Computed values

Q: What does r2SCAN give for Mg15Ti16RuO48 (R3)?
A: The density is 4.05 g/cm³ and the cohesive energy is 6.21 eV/atom.

Task: estimate the r2SCAN result for InGeO3 (P-31m).
Answer: density 5.35 g/cm³, energy above competing phases 84 meV/atom and cohesive energy 4.60 eV/atom

Task: estimate the r2SCAN result for Rb3Nb8O12 (I4mm).
Answer: density 5.77 g/cm³, energy above competing phases 64 meV/atom, cohesive energy 6.13 eV/atom and states at Fermi level 0.20 per eV per atom

Q: What does r2SCAN give for Ga4GeAs3 (P-43m)?
A: The density is 5.22 g/cm³, the energy above competing phases is 67 meV/atom, the cohesive energy is 3.25 eV/atom and the states at Fermi level is 0.40 per eV per atom.